Computed values

| Compound | System | Method | Remark | Binding energy of the W 4f7/2 photoemission line (zero at the Fermi level, calibrated using one measured line) [eV] | W 4f7/2 CLS relative to the substrate component [eV] |
|---|---|---|---|---|---|
| p(2×1)-O/W(110) (0.5 ML, threefold hollow) | surface W atom (bonded to H, O and 10 W, and to O of the adsorbate; 1.1 Å below the adsorbate-free surface's top heavy atom) beside the adsorbed product of the step H2O → OH* + H* (H2O dissociates at a bond to H), surface concentration Γ = 0.88 nm⁻² | RPBE ΔSCF on r2SCAN+rVV10 geometries | its lab check passed, but had no case like this; the product may have lower forms | 31.73 | 0.34 |